First-principles data

Q: What does ωB97M-V//ωB97X-D3(BJ) give for the gas-phase dissociative ionization e⁻ + InCl3 → InCl2 + Cl⁺ + 2 e⁻ (remark: not checked against measurements)?
A: The thermochemical threshold energy at 0 K is 16.68 eV.

Q: What does B2GP-PLYP-D3(BJ)//ωB97X-D3(BJ) give for the reaction BH2I(g) + e⁻ → BHI⁺(g) + H(g) + 2e⁻ (remark: not checked against measurements)?
A: The thermochemical threshold energy at 0 K is 11.57 eV.

Task: estimate the PBE0-D3(BJ)//ωB97X-D3(BJ) result for the gas-phase electron-impact dissociative ionization BeCl + e⁻ → Be⁺ + Cl + 2e⁻ (remark: not checked against measurements).
Answer: thermochemical threshold energy at 0 K 13.12 eV

Q: What does CCSD(T)//ωB97X-D3(BJ) give for the ionizing collision of an electron with a free TaCl2Br2 molecule producing TaClBr2 + Cl⁺ + 2e (remark: not checked against measurements; a ground state's spin is unsure)?
A: The thermochemical threshold energy at 0 K is 17.31 eV.

Task: estimate the B2GP-PLYP-D3(BJ)//ωB97X-D3(BJ) result for the gas-phase dissociative ionization e⁻ + GeH3(SMe) → GeH2(SMe) + H⁺ + 2 e⁻ (remark: not checked against measurements).
Answer: thermochemical threshold energy at 0 K 16.93 eV

Task: estimate the ωB97M-V//ωB97X-D3(BJ) result for the O-loss channel forming MoOCl2(AsH3)⁻ in DEA to gaseous MoO2Cl2(AsH3) (remark: not checked against measurements).
Answer: thermochemical threshold energy at 0 K 3.38 eV

Q: What does CCSD(T)//ωB97X-D3(BJ) give for the gas-phase dissociative ionization e⁻ + MoMeF → MoMe⁺ + F + 2 e⁻ (remark: not checked against measurements)?
A: The thermochemical threshold energy at 0 K is 12.52 eV.

Q: What does CCSD(T)//ωB97X-D3(BJ) give for the gas-phase dissociative ionization e⁻ + PH2(iPr) → PH2⁺ + iPr + 2 e⁻ (remark: not checked against measurements)?
A: The thermochemical threshold energy at 0 K is 12.63 eV.

Task: estimate the CCSD(T)//ωB97X-D3(BJ) result for the gas-phase dissociative electron attachment e⁻ + SiMe2(OSiH3) → SiMe2 + SiH3O⁻ (remark: not checked against measurements).
Answer: thermochemical threshold energy at 0 K 1.32 eV

Q: What does r²SCAN-D4//ωB97X-D3(BJ) give for the reaction TeO(OH)2(g) + e⁻ → TeO(OH)(g) + OH⁺(g) + 2e⁻ (remark: not checked against measurements)?
A: The thermochemical threshold energy at 0 K is 16.06 eV.

Task: estimate the ωB97M-V//ωB97X-D3(BJ) result for the gas-phase dissociative ionization e⁻ + Ga(iPr)3 → Ga(iPr)2⁺ + iPr + 2 e⁻ (remark: not checked against measurements).
Answer: thermochemical threshold energy at 0 K 8.41 eV

Task: estimate the PBE0-D3(BJ)//ωB97X-D3(BJ) result for the gas-phase dissociative ionization e⁻ + GaMe(hfac) → Ga(hfac)⁺ + CH3 + 2 e⁻ (hfac: hexafluoroacetylacetonato) (remark: not checked against measurements).
Answer: thermochemical threshold energy at 0 K 10.43 eV

Q: What does B2GP-PLYP-D3(BJ)//ωB97X-D3(BJ) give for the gas-phase dissociative ionization e⁻ + Htriaz → (CH3)2CHNNNH⁺ + iPr + 2 e⁻ (parent molecule: 1,3-diisopropyltriazene) (remark: this method's mean absolute error is over its lab check's limit)?
A: The thermochemical threshold energy at 0 K is 10.14 eV.

Q: What does PBE0-D3(BJ)//ωB97X-D3(BJ) give for the I-loss channel forming SiH2Cl⁻ in DEA to gaseous SiH2ClI (remark: not checked against measurements)?
A: The thermochemical threshold energy at 0 K is 1.38 eV.

Q: What does PBE0-D3(BJ)//ωB97X-D3(BJ) give for electron-impact ion-pair formation from gas-phase ZnCl(NC4H8) giving Zn(NC4H8)⁺ and Cl⁻ (ligand: pyrrolidino) (remark: not checked against measurements)?
A: The thermochemical threshold energy at 0 K is 7.88 eV.

Task: estimate the ωB97M-V//ωB97X-D3(BJ) result for the gas-phase dissociative ionization e⁻ + MeCHO → HCO + CH3⁺ + 2 e⁻ (parent molecule: acetaldehyde).
Answer: thermochemical threshold energy at 0 K 13.33 eV

Task: estimate the PBE0-D3(BJ)//ωB97X-D3(BJ) result for the gas-phase ion-pair formation e⁻ + BHMe → BH⁻ + CH3⁺ + e⁻ (remark: not checked against measurements).
Answer: thermochemical threshold energy at 0 K 13.50 eV

Q: What does ωB97M-V//ωB97X-D3(BJ) give for the gas-phase dissociative ionization e⁻ + nPrCHO → CH3CH2CHCHO + H⁺ + 2 e⁻ (parent molecule: butanal)?
A: The thermochemical threshold energy at 0 K is 17.24 eV.

Task: estimate the ωB97M-V//ωB97X-D3(BJ) result for the gas-phase dissociative electron attachment e⁻ + V(NEtMe)2 → V(NEtMe) + NEtMe⁻ (remark: not checked against measurements).
Answer: thermochemical threshold energy at 0 K 2.72 eV

Task: estimate the B2GP-PLYP-D3(BJ)//ωB97X-D3(BJ) result for the gas-phase ion-pair formation e⁻ + Al(vinyl)2 → Al(vinyl)⁺ + C2H3⁻ + e⁻ (remark: not checked against measurements).
Answer: thermochemical threshold energy at 0 K 9.42 eV

Task: estimate the ωB97M-V//ωB97X-D3(BJ) result for the gas-phase dissociative ionization e⁻ + SiF3(NHMe) → SiF2(NHMe)⁺ + F + 2 e⁻ (remark: not checked against measurements).
Answer: thermochemical threshold energy at 0 K 14.21 eV

Q: What does ωB97M-V//ωB97X-D3(BJ) give for the ionizing collision of an electron with a free TaHCl molecule producing TaCl + H⁺ + 2e (remark: not checked against measurements; includes a large, rough spin-orbit shift; a ground state's spin is unsure)?
A: The thermochemical threshold energy at 0 K is 16.22 eV.

Q: What does B2GP-PLYP-D3(BJ)//ωB97X-D3(BJ) give for the gas-phase dissociative ionization e⁻ + WO(NMe2)2 → WO(NMe2) + NMe2⁺ + 2 e⁻ (remark: not checked against measurements; a ground state's spin is unsure; the ion is taken intact, though it has a lower isomer)?
A: The thermochemical threshold energy at 0 K is 13.26 eV.

Q: What does r²SCAN-D4//ωB97X-D3(BJ) give for the gas-phase dissociative ionization e⁻ + MoH → Mo + H⁺ + 2 e⁻ (remark: not checked against measurements)?
A: The thermochemical threshold energy at 0 K is 15.91 eV.

Task: estimate the B2GP-PLYP-D3(BJ)//ωB97X-D3(BJ) result for the gas-phase dissociative ionization e⁻ + styrene → Ph + C2H3⁺ + 2 e⁻ (remark: this method's mean absolute error is over its lab check's limit).
Answer: thermochemical threshold energy at 0 K 13.53 eV

Q: What does PBE0-D3(BJ)//ωB97X-D3(BJ) give for the H-loss channel forming MoF3⁻ in DEA to gaseous MoHF3 (remark: not checked against measurements; a ground state's spin is unsure)?
A: The thermochemical threshold energy at 0 K is 1.16 eV.

Task: estimate the r²SCAN-D4//ωB97X-D3(BJ) result for the gas-phase dissociative ionization e⁻ + In(C5Me5)Me → InMe⁺ + C5Me5 + 2 e⁻ (remark: not checked against measurements).
Answer: thermochemical threshold energy at 0 K 8.26 eV

Task: estimate the PBE0-D3(BJ)//ωB97X-D3(BJ) result for the gas-phase ion-pair formation e⁻ + HfCpMe2 → HfMe2⁺ + Cp⁻ + e⁻ (remark: not checked against measurements).
Answer: thermochemical threshold energy at 0 K 8.96 eV

Task: estimate the r²SCAN-D4//ωB97X-D3(BJ) result for dissociative electron attachment to gas-phase Al(OH)2 forming OH⁻ and Al(OH) (remark: not checked against measurements).
Answer: thermochemical threshold energy at 0 K 1.96 eV

Task: estimate the r²SCAN-D4//ωB97X-D3(BJ) result for the gas-phase dissociative ionization e⁻ + AlH3(CO) → AlH2(CO) + H⁺ + 2 e⁻ (remark: not checked against measurements).
Answer: thermochemical threshold energy at 0 K 16.50 eV

Task: estimate the CCSD(T)//ωB97X-D3(BJ) result for the gas-phase dissociative ionization e⁻ + ZnMe(OEt) → ZnMe⁺ + OEt + 2 e⁻ (remark: not checked against measurements; a structure keeps a stray imaginary mode).
Answer: thermochemical threshold energy at 0 K 11.16 eV

Task: estimate the r²SCAN-D4//ωB97X-D3(BJ) result for the reaction VO(NH2)3(g) + e⁻ → VO(NH2)2(g) + NH2⁺(g) + 2e⁻ (remark: not checked against measurements).
Answer: thermochemical threshold energy at 0 K 14.30 eV